rVV10 predicts that ThOHBr [R-3m] has an average electron effective mass of 2.71 m_e.

rev-vdW-DF2 gives La₂CuAgPt₄Zn₄ [P2/m, #10] a density of electronic states g(E) within roughly 0.4 eV on either side of the Fermi level of 0.439 states/eV per atom.